DD-RSH-CAM with spin-orbit coupling predicts that Al2Si2Se7 (space group C2, monoclinic) has a theoretical DD-RSH-CAM direct–fundamental gap difference Eg,dir − Eg of 0.10 eV. r2SCAN meta-GGA predicts that a neutral O vacancy in CsPaTeO6 (space group Imma) (O-rich) has a defect formation enthalpy ΔHf of 2.77 eV. DFT (PBEsol) gives NaMg11Hf11TiB48 (space group P6/mmm, hexagonal) a total magnetic moment per atom of 0.00 μB per atom. r2SCAN meta-GGA gives IrPtSi (space group F-43m, cubic) a G of 101 GPa and a Young modulus of 267 GPa. r2SCAN meta-GGA gives a He interstitial defect in hafnium digermanide (space group Amm2, orthorhombic) an interstitial helium binding energy of -2.26 eV, a V(host + one He atom) − V(host) of 6.3 Å3 and a change in total cell magnetisation on addition of one helium atom of 0.00 μ_B. r2SCAN meta-GGA gives Bi2Zr6O15 (space group P2_1, monoclinic) a theoretical density of 6.73 g/cm^3, an energy above the convex hull of competing phases of 37 meV/atom and an E_coh of 6.71 eV/atom. r2SCAN+rVV10 gives Li3Ca2AlAs2Se2 (space group P2/m) a volume per atom of 20.9 Å3/atom. r2SCAN+D4 gives Sb8Te3 (space group R-3m, rhombohedral) a theoretical density of 6.44 g/cm^3, an energy above the convex hull of competing phases of 6 meV/atom and a DOS(EF) of 0.05 per eV per atom. HSE06 hybrid DFT gives BeAl2SiN4 (space group Pc, monoclinic) a theoretical band gap Eg of 6.43 eV. r2SCAN meta-GGA gives Hf2N2Te (space group P42/mmc) (elements: metals) (remark: another defect is cheaper) a minimum anti-site pair energy of 9.42 eV. r2SCAN meta-GGA predicts that CaY4Bi5 (space group I4/m) has a total magnetic moment per atom of 0.00 μB per atom. r2SCAN meta-GGA predicts that the (221) face of La2BeB7 (space group P4bm, tetragonal) has a surface energy per unit area of 1.78 J/m2. r2SCAN meta-GGA predicts that PbZrO4 (space group P2/c, monoclinic) has a volume per atom of 13.1 Å3/atom. r2SCAN meta-GGA predicts that Nd7ThRu8O24 (space group Pm, monoclinic) has a formation enthalpy of -2.39 eV/atom. r2SCAN+U+rVV10 predicts that Co16MoO4(TeO6)4(TeO3)3 (space group P1, triclinic) has a theoretical band gap Eg of 1.78 eV. r2SCAN+rVV10 gives Ti4Sb2S11 (space group P3, trigonal) a bulk modulus K of 25 GPa. r2SCANh predicts that Lu15MgTi7TaO40 (space group P1, triclinic) has a theoretical density of 7.15 g/cm^3 and an energy above the convex hull of competing phases of 78 meV/atom. r2SCAN0 predicts that Cs15Ca16RhI16Br32 (space group Cm) has a theoretical band gap Eg of 4.69 eV. r2SCAN meta-GGA predicts that Co5Ni (space group P-62m, hexagonal) has a volume per atom of 10.6 Å3/atom. r2SCAN+rVV10 predicts that Hg2InAs2Se6 (space group P-42c, tetragonal) has a total magnetic moment per atom of 0.00 μB per atom. r2SCAN+rVV10 predicts that Al15GeTe8S16 (space group Cm, monoclinic) (remark: the magnetic order is undecided) has a maximum local magnetic moment of 0.18 μ_B, a saturation magnetic polarisation Js of 0.01 T and a min(E_non-FM) − EFM of 0.0 meV per magnetic atom. r2SCAN meta-GGA gives the (201) surface of Y2W3O12 (space group P213) a surface energy per unit area of 0.62 J/m2. r2SCAN meta-GGA gives ordered LiMg0.5Zn0.5P (space group I-42d, tetragonal) a theoretical density of 2.74 g/cm^3, an energy above the convex hull of competing phases of 16 meV/atom and an E_coh of 2.95 eV/atom. revTPSS gives IrPtZn2 (space group P4/mmm) a volume per atom of 13.6 Å3/atom.